Calculated properties

Within rev-vdW-DF2//r²SCAN+rVV10, the reaction Si-H* + Ru(tmm)(CO)3 → Si-Ru(CO)3(tmm·H)* (Ru(tmm)(CO)3 = tricarbonyl(trimethylenemethane)ruthenium) on Si(100)-(2×1), with one OH and one H on each dimer, and every OH on the same side of the row (1.18 nm² cell) (remark: r2SCAN+rVV10 missed its lab check on barriers; from a constrained structure, not a true saddle) is found to have an activation barrier from the adsorbed state of 1.63 eV and an apparent barrier (transition state vs. separated reactants) of 1.11 eV.

The reaction Ru(tmm)(CO)3 → Ru(tmm)(CO)2* + CO* (Ru(tmm)(CO)3 = tricarbonyl(trimethylenemethane)ruthenium) at a full inhibitor layer of pentanenitrile (bound by BuCN → C5H8N* + ½ H2; 2.8 per nm²) on clean TiN(100) (1.78 nm² supercell) was studied in rev-vdW-DF2//r²SCAN+rVV10 (remark: not checked against measurements; from a constrained structure, not a true saddle; its electronic state is in doubt), where its activation barrier from the adsorbed state equals 1.46 eV.